Simulation summary

DD-r²SCAN run on 4H-carborundum, C–O complex (C_i–O_i), μ_tot(q = +1) = 1 μB, μ_tot(q = 0) = 0 μB (remark: such values missed their lab check) finished: E(q = +1, R_eq of q = 0) − E(q = +1, R_eq of q = +1) = 0.93 eV, Huang–Rhys factor S for relaxation in charge state +1 from the geometry of charge state 0 = 22, effective vibrational quantum ħΩ at charge +1 along the generalized coordinate Q between charge states +1 and 0 = 40 meV, E(q = 0, R_eq of q = +1) − E(q = 0, R_eq of q = 0) = 0.65 eV, Huang–Rhys factor S for relaxation in charge state 0 from the geometry of charge state +1 = 11, effective vibrational quantum ħΩ at charge 0 along the generalized coordinate Q between charge states +1 and 0 = 53 meV